Simulation summary

- cubic In2LiPd (Fm-3m), temperature: 1200: PET-MAD thermal expansion anisotropy (α_max − α_min along the cell axes) from 300 K to 1200 K in MD with a universal potential 0.0 ×10⁻⁶ K⁻¹
- skutterudite-type nickel triphosphide, temperature: 1200: PET-MAD thermal expansion anisotropy (α_max − α_min along the cell axes) from 300 K to 1200 K in MD with a universal potential 0.0 ×10⁻⁶ K⁻¹